Simulation summary

vdW-DF2 run on Cd₃MgSe₆Zn₂ [#1] finished: mh* (harmonic average over directions) = 0.159 m_e, energy of mixing ΔE_mix (reference states: Mg₂ZnSe₃ and Cd₂ZnSe₃, both in space group Cc) = 2.122 meV/atom